* substrate-free ZrO2 film 6 cation layers thick, cut parallel to the (-111) plane of the monoclinic P21/c crystal, both faces carrying 2 H2O each, Sr-doped (1 Sr for Zr, 1 V_O) per 44 Å² cell, dopants just beneath the outermost cation layer: PBEsol on r2SCAN+rVV10 geometries (remark: not checked against measurements) solution energy (taking up rock-salt SrO and giving off monoclinic ZrO2) 1.122 eV per Sr